DFT results

| formula | system | functional | remark | result |
|---|---|---|---|---|
| Si(110), with one H on each top Si atom | etch step (*Si)(*SiH)2Si(OH) + HF(g) → (*Si)(*SiH)SiF(OH) + *SiH2 (HF breaking the Si-Si chain bond), 1.25 nm² cell | HSE06-D3(BJ)//r2SCAN+rVV10 | not checked against measurements | adsorption energy before reaction (negative if bound) -0.43 eV; reaction energy (from the separated reactants to the product) -0.10 eV |
| low-cristobalite SiO₂(101) with 4.9 single silanol groups per square nanometre | reaction O-H* + Hf(MeCp)2Me(OMe) → O-Hf(MeCp)2(OMe)* + CH4 (first ligand exchange), surface cell area 1.63 nm² | ωB97M-V//r2SCAN+rVV10 | not checked against measurements | adsorption energy before reaction (negative if bound) -1.25 eV; reaction energy (from the separated reactants to the separated products) -2.58 eV; reaction energy (from the separated reactants to the separated products, at the best site found) -2.70 eV; reaction energy (from the separated reactants to the adsorbed products, before desorption) -2.63 eV; desorption energy of the gaseous product 0.05 eV |